DFT results

Calculations on a surface Zr atom (bonded to 6 O, and to N of the adsorbate; 0.9 Å below the adsorbate-free surface's top heavy atom; one of 2 alike) beside intact adsorbed Ti(NMe2)4 on clean m-ZrO2(-111) (coverage 0.75 per nm²) with r²SCAN on r²SCAN+rVV10 geometries yield a Bader charge of Zr (ground state) of 2.63 e, a Bader charge of Zr (with the core hole, counting its charge) of 2.65 e and a range of the initial-state Zr 3d5/2 shifts over the like atoms (highest less lowest) of 0.18 eV.

Calculations on an extra Zr atom in amorphous TiSi (relaxed from the largest voids, mean over sites) with r2SCAN (remark: a learned potential made the glass) yield a Bader charge of Zr (at rest) of 1.14 e, a Bader volume of Zr (at rest) of 15.5 Å³, a magnetic moment of Zr (at rest) of 0 μB and a distance from Zr to its nearest atom (at rest) of 2.64 Å.

With r2SCAN, we obtain for the C_{O}-Zr_{Al} associate in α-aluminium oxide [No. 167] (charge +1, atom: Zr with 5 O at 1.98 to 2.22 Å and 1 C at 2.16 Å, part of the defect) a Bader charge of Zr (ground state) of 2.48 e.

With r2SCAN, we obtain for Zr diffusion via vacancies in AlMo3 [No. 223] (on Mo's site, paired with a vacancy of Mo) a Bader charge of Zr (in the lowest state) of 1.28 e, a magnetic moment of Zr (in the lowest state) of 0 μB, a relaxation volume (in the lowest state) of 1.7 Å³, a shortest Zr-Al distance (in the lowest state) of 2.75 Å and a shortest Zr-Mo distance (in the lowest state) of 2.77 Å.